With ωB97M-V//ωB97X-D3(BJ), we obtain for gaseous ZnEt2(OMe2) (name: (dimethyl ether)diethylzinc) (remark: more diffuse functions might bind the anion more; the ion is at best metastable) a Zn 4s character of the excess-electron orbital in the fragmented anion of 28 %, a C 2p character of the excess-electron orbital in the fragmented anion of 13 %, a C 2s character of the excess-electron orbital in the fragmented anion of 7 %, an excess-electron MO character beyond the occupied free-atom AO shells in the dissociated anion of 48 % and a root-mean-square (RMS) radius of the attached electron's orbital in the fragmented anion of 3.0 Å.

Calculations on gaseous ZnCl2(OMe2) (name: dichloro(dimethyl ether)zinc) with ωB97M-V//ωB97X-D3(BJ) yield a Zn 4s character of the excess-electron orbital in the fragmented anion of 57 %, a Cl 3p character of the excess-electron orbital in the fragmented anion of 23 %, an excess-electron MO character beyond the occupied free-atom AO shells in the dissociated anion of 17 % and a root-mean-square (RMS) radius of the attached electron's orbital in the fragmented anion of 2.1 Å.

Calculations on gaseous ZnEt2(thf) (name: diethyl(tetrahydrofuran)zinc) with ωB97M-V//ωB97X-D3(BJ) (remark: the ion is at best metastable) yield a Zn 4s character of the excess-electron orbital in the fragmented anion of 28 %, a C 2p character of the excess-electron orbital in the fragmented anion of 14 %, a C 2s character of the excess-electron orbital in the fragmented anion of 7 %, an excess-electron MO character beyond the occupied free-atom AO shells in the dissociated anion of 47 % and a root-mean-square (RMS) radius of the attached electron's orbital in the fragmented anion of 2.9 Å.